With r²SCAN, we obtain for NbAsTe (space group Immm) a bulk modulus of 96 GPa.

Calculations on orthorhombic Zn₅K₂As₄ (space group Cmcm) with r²SCAN yield a mean electron mass of 0.17 m_e.

Calculations on orthorhombic PdLa₂Ca (space group Cmcm) with r²SCAN yield a field gradient Vzz (Ca) of 1.87 ×10²¹ V/m², a field gradient's asymmetry (Ca) of 0.06, a quadrupole coupling size (Ca) of 1.85 MHz, a highest NQR line (Ca) of 0.396 MHz, a field gradient Vzz (La) of 6.98 ×10²¹ V/m² and a field gradient's asymmetry (La) of 0.89.

Calculations on monoclinic Bi₃Au₂Ag₄ (space group C2/m) with r²SCAN yield a plasma frequency of 4.80 eV, a rms Fermi velocity of 7.24 ×10⁵ m/s, a resistivity times mean free path of 16.6 ×10⁻¹⁶ Ω m², a lowest plasma frequency of 4.25 eV, a highest plasma frequency of 5.28 eV and a resistivity times mean free path along best axis of 13.9 ×10⁻¹⁶ Ω m².

Calculations on rhombohedral In₂Mg₃Li₃ (space group R3m) with r²SCAN yield a mean Bader basin volume (Li) of 4.1 Å³, a mean Bader basin volume (Mg) of 9.7 Å³ and a mean Bader basin volume (In) of 59.4 Å³.

Calculations on C16H14OS (space group Pc) with r²SCAN + SOC yield a valence spin splitting of 1 meV and a conduction spin splitting of 1 meV.

With r²SCAN, we obtain for tetragonal Rh₂MgSi (space group P4/mmm) an elastic constant (C11) of 330 GPa, an elastic constant (C12) of 93.2 GPa, an elastic constant (C13) of 143 GPa, an elastic constant (C33) of 138 GPa, an elastic constant (C44) of 83.0 GPa and an elastic constant (C66) of 78.5 GPa.

With r²SCAN, we obtain for tetragonal PtLaSr₂Ba (space group P4/mmm) a field gradient Vzz (Ba) of 1.23 ×10²¹ V/m², a field gradient's asymmetry (Ba) of 0.00, a quadrupole coupling size (Ba) of 7.02 MHz, a highest NQR line (Ba) of 3.51 MHz, a field gradient Vzz (Sr) of -10.1 ×10²¹ V/m² and a field gradient's asymmetry (Sr) of 0.13.

Calculations on orthorhombic Ni₅La₂Si₃ (space group Ibam) with r²SCAN yield a mean Bader basin volume (La) of 19.7 Å³, a mean Bader basin volume (Ni) of 14.8 Å³ and a mean Bader basin volume (Si) of 15.4 Å³.

With r²SCAN, we obtain for monoclinic TiSc₅P₆ (space group C2/m) an elastic constant (C46) of 20.0 GPa.

Calculations on trigonal KCoAu₃C₆N₆ (space group P312) with r²SCAN yield a net moment of 0.2 μB/atom.

Calculations on tetragonal PdThP₂ (space group I4̄m2) with r²SCAN yield an energy of formation of -1.2 eV/atom.

Calculations on orthorhombic GaCo₃Mn₂ (space group Cmmm) with r²SCAN yield a mean Bader basin volume (Mn) of 10.7 Å³, a mean Bader basin volume (Co) of 12.4 Å³ and a mean Bader basin volume (Ga) of 12.1 Å³.

Calculations on monoclinic Au₃Pd₄ (space group C2/m) with r²SCAN yield a nearest neighbours (Pd–Pd) of 2.65 Å and a nearest neighbours (Au–Au) of 2.73 Å.

With r²SCAN, we obtain for orthorhombic TiNpS₃ (space group Pnma) an energy of formation of -1.9 eV/atom.

Calculations on tetragonal Au₃V₂ (space group P4/nmm) with r²SCAN yield a colour CIELAB (L*) of 75, a colour CIELAB (a*) of -1, a colour CIELAB (b*) of -2 and a colour CIELAB (C*) of 2.